Computed values

ScHf2B6 (space group P-31m), Zr incorporated on the Hf sublattice (ZrHf), site fraction 1/12 by r2SCAN => near-Fermi-level density of states (DOS, window half-width ≈ 0.4 eV) 0.164 states/eV per atom
ZnMoN2 (space group P63mc) by PET-OMat-S (machine-learned potential) => heat of formation -0.35 eV per atom
VPd2Zn (space group P4/mmm), (110) surface plane, 7.7-Å-thick slab by r2SCAN+D3(BJ) => specific surface energy 2.27 J/m2
CrIr5 (space group Amm2), (110) surface plane, 4.6-Å-thick slab by PBEsol+DMFT => largest persistent d-electron local moment in the paramagnet 1.294 μ_B, instantaneous d-shell moment (maximum over sites) 2.502 μ_B, effective mass enhancement 1.269
Ni3AuSn2Sb (space group P1) by PET-OMat-S (machine-learned potential) => V/N 17.7 Å^3/atom
Ga3AlP2Sb2 (space group Cmm2), neutral Al-site vacancy (VAl), 32 atoms per supercell, pure elements as reference by mBEEF (remark: doubtful: it includes the strain energy of another functional's geometry) => formation energy 3.10 eV
SrPtTeO6 (space group P312), (11-20) surface plane, 10.5-Å-thick slab by TM => conduction band minimum below the vacuum level 4.93 eV
Fe3Ni5 (space group Cmmm), Mo substituting for Fe (next to 4 Fe and 8 Ni), 1 in 12 by r2SCAN (remark: doubtful) => ΔE_sub 1.04 eV
SrBiCuS2Se (space group Cmcm) by r2SCAN => V/N 24.1 Å^3/atom
In8Se, slab cut parallel to the (100) plane, t ≈ 11 Å, outermost In atoms replaced with Al by r2SCAN (remark: doubtful) => near-Fermi-level density of states (DOS, window half-width ≈ 0.2 eV) 0.339 states/eV per atom
Pb3SSe2 (space group C2/c), (010) surface, 6.4 Å film by SevenNet-l3i5 (machine-learned potential) => specific surface energy 0.51 J/m2
Ba2Ga3Si (space group P-6m2), Al substituting for Si, 1 in 4 by PET-OMat-S (machine-learned potential) => ΔE_sub 0.12 eV
Cu5Si2S7 (space group C2), neutral N in an interstitial position (N_i), cell size N_atoms = 28 by LDA => near-Fermi-level density of states (DOS, window half-width ≈ 0.4 eV) 0.350 states/eV per atom
RuIr2Co, slab cut parallel to the (100) plane, ~8 Å slab cut parallel to {110} of the tetragonal parent structure, with Pt occupying the outermost Ru sites by r2SCAN (remark: doubtful) => vacuum work function 5.17 eV
LaPdGaAl2 (space group Imm2) by PET-MAD-S 1.6 (machine-learned potential) => V/N 20.2 Å^3/atom
Pt2Pd13 (space group P-1) by LDA => near-Fermi-level density of states (DOS, window half-width ≈ 0.4 eV) 1.746 states/eV per atom